Simulation summary

Task: estimate the DFT (PBEsol) result for PbGe2Te3 [Cm] (+2% biaxial strain in the (001) plane, other dimensions held) (remark: doubtful).
Answer: orientationally averaged electronic relative permittivity ε_r,∞ 36.10 and direction-averaged n(0) 6.008

Q: What does r2SCAN meta-GGA give for NiSn₄ [Fmmm, orthorhombic]?
A: The a-axis length is 6.209 Å, the lattice parameter b is 6.215 Å, the c lattice constant is 12.27 Å, the density is 7.488 g/cm3, the average nearest-neighbor distance is 2.700 Å and the average distance between Sn and its 8 nearest neighbours is 2.994 Å.

Task: estimate the EAM (force field) result for MgZr2Au3 [P4/mmm] (remark: doubtful: it relaxed to a cell whose proportions differ from the given one's by over 8%).
Answer: min. optical phonon freq. at Γ (imag. as negative) 43.19 cm-1

Q: What does DFT-LDA give for SnSc₄S₇ [P-3m1, trigonal]?
A: The bulk modulus K is 48 GPa.